[DFT (PBE)] Pt₂GeSi (space group Pmn2₁, No. 31): density of states within about 0.2 eV of the Fermi level = 0.246 states/eV per atom